Computed values

In experiments on K2O (Fm-3m), the formation enthalpy is -361.5 kJ/mol (298 K).
Task: estimate the DFT (PBE) result for antifluorite potassium monoxide.
Answer: ΔE_f -1.02 eV/atom

When CaMg(CO3)2 (R-3) is measured, the static permittivity is 8 (dolomite).
Q: What does B3LYP give for dolomite calcium magnesium carbonate (R-3)?
A: The static dielectric constant κ is 7.4.